According to vdW-DF-cx, La2NiPtSn (Pm, monoclinic) (remark: doubtful: it includes the strain energy of another functional's geometry) has a La2Ni2Sn–La2Pt2Sn mixing energy (Cmmm endmembers as reference) of -17.58 meV/atom.